First-principles data

HfTiSe<sub>2</sub>Te<sub>2</sub>, two-dimensional (2D) nanosheet, uniaxial Δa/a<sub>0</sub> = +1.5%, with a the shortest lattice vector by DFT-r2SCAN (remark: doubtful) -> density of states within about 0.2 eV of the Fermi level 0.209 states/eV per atom
corundum-type vanadium sesquioxide in R-3c, No. 167 by DFT-r2SCAN -> density of states within about 0.2 eV of the Fermi level 0.548 states/eV per atom, largest spin moment on one atom 1.316 μB; vs expt.: ordered moment = 1.2 μB (for V)
Co<sub>3</sub>Si in P6<sub>3</sub>/mmc, No. 194, nonmagnetic calculation by DFT-r2SCAN -> density of states within about 0.2 eV of the Fermi level 0.913 states/eV per atom
BiAsO<sub>4</sub> (bismuth arsenate) in P-4m2, No. 115, with the lattice vectors of BiVO<sub>4</sub> by WC -> density of states within about 0.2 eV of the Fermi level 0.492 states/eV per atom
WNbCo<sub>6</sub> in P4/mmm, No. 123, (001) biaxial strain, ε = +2.4% by DFT-PBEsol -> density of states within about 0.2 eV of the Fermi level 1.037 states/eV per atom, energy relative to the unstrained cell 16.85 meV/atom, mean in-plane stress, positive in tension 9.596 GPa
NaTl-type LiCd in Fd-3m by DFT-r2SCAN -> density of states within about 0.2 eV of the Fermi level 0.316 states/eV per atom, mean Fermi velocity 10.80 10⁵ m/s
TiTaSi<sub>4</sub> in Amm2, No. 38 by MS2 -> density of states within about 0.2 eV of the Fermi level 0.430 states/eV per atom
rutile vanadium dioxide in P4<sub>2</sub>/mnm, No. 136, +2% axial strain in the [001] direction by DFT (LDA) -> density of states within about 0.2 eV of the Fermi level 0.684 states/eV per atom, spin polarisation near the Fermi level 35.53 %, largest spin moment on one atom 0.603 μB, energy relative to the unstrained cell 1.379 meV/atom, uniaxial stress, positive in tension 2.150 GPa
VNbCB in R3m, on the lattice of VNbCN by DFT (LDA) (remark: doubtful: the average over energy may be far from the value at the Fermi level itself, and can even change the other way) -> density of states within about 0.2 eV of the Fermi level 0.423 states/eV per atom
NiVN<sub>2</sub>Br<sub>2</sub> in P-6m2, No. 187 by DFT-PBEsol -> density of states within about 0.2 eV of the Fermi level 0.875 states/eV per atom, spin polarisation near the Fermi level -22.31 %, largest spin moment on one atom 1.201 μB
TiPdPt<sub>2</sub>Si<sub>3</sub>Ge in Pm, No. 6, -1.5% axial strain in the [001] direction by DFT-PBEsol -> density of states within about 0.2 eV of the Fermi level 0.523 states/eV per atom, energy relative to the unstrained cell 1.491 meV/atom, uniaxial stress, positive in tension -2.000 GPa
CO<sub>2</sub> (carbon dioxide) in Fm-3m, No. 225 by DFT-PBE -> density of states within about 0.2 eV of the Fermi level 0.640 states/eV per atom, mean Fermi velocity 4.052 10⁵ m/s
Pt<sub>3</sub>Zn<sub>3</sub>Sn<sub>2</sub> in Pmm2, No. 25, +2% axial strain in the [100] direction by DFT (LDA) -> density of states within about 0.2 eV of the Fermi level 0.298 states/eV per atom
MgPd<sub>6</sub>Au in P4/mmm, No. 123, (110) in-plane biaxial strain of +4.5%, no out-of-plane cell relaxation by vdW-DF-C09 -> density of states within about 0.2 eV of the Fermi level 1.038 states/eV per atom
rock-salt yttrium monosulfide in Fm-3m, No. 225 by DFT-PBEsol -> density of states within about 0.2 eV of the Fermi level 0.442 states/eV per atom, mean Fermi velocity 8.959 10⁵ m/s
RhPt in R-3m by WC -> density of states within about 0.2 eV of the Fermi level 1.676 states/eV per atom, mean Fermi velocity 4.368 10⁵ m/s
ZnSnN<sub>2</sub> (zinc tin nitride) in P-6m2, No. 187 by DFT (LDA) -> density of states within about 0.2 eV of the Fermi level 0.158 states/eV per atom
NiW2 in Fm-3m by DFT-PBEsol -> density of states within about 0.2 eV of the Fermi level 1.218 states/eV per atom, mean Fermi velocity 3.639 10⁵ m/s
TaWMo<sub>2</sub>N<sub>4</sub> in P3m1, No. 156 by PW91 -> density of states within about 0.2 eV of the Fermi level 0.705 states/eV per atom
Na<sub>2</sub>BaNBr in P4/mmm, No. 123 by DFT-PBEsol -> density of states within about 0.2 eV of the Fermi level 0.325 states/eV per atom, shear modulus (Hill average) 21.07 GPa, Young's modulus (Hill average) 51.31 GPa, elastic constant C11 58.77 GPa, elastic constant C12 19.03 GPa, elastic constant C13 11.50 GPa
Mn2PBr in R3m by DFT-PBE (remark: not the ground state) -> density of states within about 0.2 eV of the Fermi level 0.735 states/eV per atom, mean Fermi velocity 1.857 10⁵ m/s, spin polarisation near the Fermi level -64.89 %, largest spin moment on one atom 4.216 μB
InAuO in P4/mmm, No. 123 by DFT-PBEsol -> density of states within about 0.2 eV of the Fermi level 0.326 states/eV per atom, mean Fermi velocity 6.365 10⁵ m/s
PbSi<sub>3</sub> in P-3m1, No. 164, with the lattice vectors of SnSi<sub>3</sub> by DFT-PBEsol -> density of states within about 0.2 eV of the Fermi level 0.184 states/eV per atom
WNbCSi in R3m, No. 160, (0001) biaxial strain, ε = +2.4% by DFT-PBEsol -> density of states within about 0.2 eV of the Fermi level 0.742 states/eV per atom, mean Fermi velocity 3.951 10⁵ m/s, energy relative to the unstrained cell 8.870 meV/atom, mean in-plane stress, positive in tension 4.585 GPa